Computed values

| Crystal | Symmetry | Case | Functional | Result |
|---|---|---|---|---|
| zinc blende TaN | F-43m, #216 | - | r2SCAN+rVV10 | electronic density of states at the Fermi level N(EF) 0.654 states/eV per atom; mean magnitude of the group velocity on the Fermi surface 3.730 10⁵ m/s; relative total energy (P-62m phase taken as zero) 554.1 meV atom⁻¹ |
| orthorhombic ordered W0.5Mo0.5N | Pmm2, #25 | - | DFT-PBE | electronic density of states at the Fermi level N(EF) 0.543 states/eV per atom; mean magnitude of the group velocity on the Fermi surface 5.279 10⁵ m/s |
| omega-Ti | - | - | MS2 | electronic density of states at the Fermi level N(EF) 0.605 states/eV per atom |
| WC-type NbN | - | - | revTPSS | electronic density of states at the Fermi level N(EF) 0.098 states/eV per atom |
| cubic bismuth iodide BiI | F-43m, #216 | - | r2SCAN+D3(BJ) | electronic density of states at the Fermi level N(EF) 1.268 states/eV per atom; mean magnitude of the group velocity on the Fermi surface 3.587 10⁵ m/s |
| rock-salt TaC | Fm-3m | +0.75% uniaxial strain along [111] | LAK | electronic density of states at the Fermi level N(EF) 0.302 states/eV per atom; mean magnitude of the group velocity on the Fermi surface 10.43 10⁵ m/s |
| orthorhombic intermetallic TiMo | Cmmm, #65 | - | PBEsol+SOC | electronic density of states at the Fermi level N(EF) 1.190 states/eV per atom; mean magnitude of the group velocity on the Fermi surface 4.317 10⁵ m/s |
| orthorhombic copper bismuth hydride CuBiH4 | Cmmm, #65 | P = 8 GPa | optB88-vdW | electronic density of states at the Fermi level N(EF) 0.205 states/eV per atom |